Simulation summary

PbTiO3–BiScO3 heterointerface on a (001) PbTiO3 substrate; a dielectric-dependent hybrid with spin–orbit coupling (remark: this method failed a lab check: barrier for electrons); Ec(BiScO3) - Ec(PbTiO3) 1.138 eV
Ge0.65625Si0.34375–Sn0.125Si0.875 heterointerface on a (001) Si0.75Ge0.25 substrate; HSE06 with spin–orbit coupling; Ec(Si0.875Sn0.125) - Ec(Si0.34375Ge0.65625) -0.267 eV; Ev(Si0.34375Ge0.65625) - Ev(Si0.875Sn0.125) 0.198 eV; calculated bandgap of Ge0.65625Si0.34375 0.789 eV; calculated bandgap of Sn0.125Si0.875 0.721 eV
β-AlGaO3–β-Al1.25In0.25Ga0.5O3 heterointerface on a (010) β-Ga2O3 substrate; a dielectric-dependent hybrid with spin–orbit coupling; Ec(β-Al1.25In0.25Ga0.5O3) - Ec(β-AlGaO3) -0.315 eV; calculated bandgap of β-AlGaO3 6.116 eV; calculated bandgap of β-Al1.25In0.25Ga0.5O3 5.919 eV
SrTiO3–KNbO3 heterointerface on a (001) KNbO3 substrate; a dielectric-dependent hybrid with spin–orbit coupling (remark: this method failed a lab check: barrier for electrons); Ec(KNbO3) - Ec(SrTiO3) -0.635 eV
Hg0.3125Cd0.6875S0.125Te0.875–Hg0.1875Cd0.25Mg0.5625Se0.375Te0.625 heterointerface on a (001) CdTe substrate; HSE06 with spin–orbit coupling; Ec(Hg0.1875Cd0.25Mg0.5625Se0.375Te0.625) - Ec(Hg0.3125Cd0.6875S0.125Te0.875) 0.549 eV; Ev(Hg0.3125Cd0.6875S0.125Te0.875) - Ev(Hg0.1875Cd0.25Mg0.5625Se0.375Te0.625) 0.415 eV; calculated bandgap of Hg0.3125Cd0.6875S0.125Te0.875 0.569 eV; calculated bandgap of Hg0.1875Cd0.25Mg0.5625Se0.375Te0.625 1.533 eV
InAs0.1875P0.75Sb0.0625–In0.4375Al0.5625P0.625Sb0.375 heterointerface on a (001) InP substrate; HSE06 with spin–orbit coupling; Ec(In0.4375Al0.5625P0.625Sb0.375) - Ec(InAs0.1875P0.75Sb0.0625) 0.735 eV; Ev(InAs0.1875P0.75Sb0.0625) - Ev(In0.4375Al0.5625P0.625Sb0.375) -0.135 eV; calculated bandgap of InAs0.1875P0.75Sb0.0625 0.917 eV; calculated bandgap of In0.4375Al0.5625P0.625Sb0.375 1.517 eV
In0.5625Al0.4375As0.4375P0.5625–In0.25Ga0.75As0.75P0.25 heterointerface on a (001) GaAs substrate; HSE06 with spin–orbit coupling; Ec(In0.25Ga0.75As0.75P0.25) - Ec(In0.5625Al0.4375As0.4375P0.5625) -0.343 eV; Ev(In0.5625Al0.4375As0.4375P0.5625) - Ev(In0.25Ga0.75As0.75P0.25) -0.330 eV; calculated bandgap of In0.5625Al0.4375As0.4375P0.5625 1.901 eV; calculated bandgap of In0.25Ga0.75As0.75P0.25 1.229 eV
In0.5Ga0.5Sb/AlSb on In0.5Ga0.5Sb(001); HSE06 with spin–orbit coupling; Ec(AlSb) - Ec(In0.5Ga0.5Sb) 0.632 eV; Ev(In0.5Ga0.5Sb) - Ev(AlSb) 0.369 eV; calculated bandgap of In0.5Ga0.5Sb 0.241 eV; calculated bandgap of AlSb 1.242 eV